Calculations on Se incorporated on the C sublattice (SeC) in 4H-silicon carbide (4H polytype, charge +1, spin 1/2, on the hexagonal site of C, about Cs symmetry, nucleus: Si with 4 C at 1.87 to 1.90 Å, 3.14 Å from the atom with the most spin, mean of 2 alike) with PBEsol on HSE06 geometries yield a net spin on the atom (in its Voronoi cell) of 0.015 electrons.

Calculations on C incorporated on the O sublattice complexed with Y incorporated on the Hf sublattice (CO–YHf) in baddeleyite-type hafnium oxide (charge 0, spin 1/2, on the O site with 3 Hf at a mean 2.08 Å, about C1 symmetry, nucleus: Hf with 7 O at 2.04 to 2.24 Å, 3.15 Å from the atom with the most spin) with PBEsol on HSE06 geometries yield a net spin on the atom (in its Voronoi cell) of 0.012 electrons.

With DFT-HSE06, we obtain for Hf incorporated on the Al sublattice complexed with Y incorporated on the Al sublattice (HfAl–YAl) in aluminum nitride (charge -1, spin 1, about Cs symmetry, nucleus: Y with 5 N at 2.18 to 2.97 Å, part of the defect, 2.92 Å from the atom with the most spin) a net spin on the atom (in its Voronoi cell) of 0.361 electrons, a net s spin on the atom (in its PAW sphere) of 0.011 electrons, a net p spin on the atom (in its PAW sphere) of 0.060 electrons, a net d spin on the atom (in its PAW sphere) of 0.287 electrons and a net f spin on the atom (in its PAW sphere) of 0.016 electrons.

Calculations on Pt on Si's site next to Se on Si's site in diamond cubic Si (Fd-3m) (charge 0, spin 1, about C3v symmetry, nucleus: Se with 3 Si at 2.42 Å and 1 Pt at 2.50 Å, part of the defect, 2.5 Å from the atom with the most spin) with r2SCAN on HSE06 geometries (remark: the ground state is unsure; sensitive to the k-mesh) yield a net spin on the atom (in its Voronoi cell) of 0.030 electrons.

With PBEsol on HSE06 geometries, we obtain for Ni on Zr's site in monoclinic ZrO2 (P21/c) (charge +2, spin 1, about C1 symmetry, nucleus: Ni with 6 O at 1.84 to 2.00 Å, part of the defect, 1.92 Å from the atom with the most spin) (remark: a lower, rearranged state exists) a net spin on the atom (in its Voronoi cell) of 0.034 electrons.